DFT results

r2SCAN+rVV10 run on cubic Mo(110)/orthorhombic W2C(111) finished: work of separation = 5.08 J m-2, shortest interatomic distance across the interface = 2.17 angstrom, ΔΦ (Mo relative to W2C) = 0.21 eV
r2SCAN+rVV10 run on cubic YNi2(111)/tetragonal GeO2(101) (remark: this method failed a lab check: work of separation) finished: work of separation = 4.55 J m-2
r2SCAN+rVV10 run on R-3m BaNiF6(11-20) on P63/mmc Sc2O2S(0001) finished: work of separation = 0.64 J m-2, shortest interatomic distance across the interface = 2.06 angstrom, potential step due to the interface dipole = 1.20 eV
r2SCAN+rVV10 run on orthorhombic La2TiO5(001)/monoclinic Cu2SiSe3(010) finished: work of separation = 1.51 J m-2, shortest interatomic distance across the interface = 1.62 angstrom, potential step due to the interface dipole = -2.30 eV
r2SCAN+rVV10 run on cubic ScPd3(111)/monoclinic MoO2(010) finished: work of separation = 2.20 J m-2, shortest interatomic distance across the interface = 2.09 angstrom, ΔΦ (ScPd3 relative to MoO2) = -1.62 eV
r2SCAN+rVV10 run on cubic ScPt(110)/orthorhombic TiSi(210) finished: work of separation = 2.62 J m-2, shortest interatomic distance across the interface = 2.38 angstrom, ΔΦ (ScPt relative to TiSi) = -0.81 eV
r2SCAN+rVV10 run on cubic LaSn3(110)/cubic IrP3(110) (remark: this method failed a lab check: work of separation) finished: work of separation = 2.22 J m-2
r2SCAN+rVV10 run on P63/mmc Hf(10-11) on F-43m CdSe(110) (remark: this method failed a lab check: work of separation) finished: work of separation = 2.26 J m-2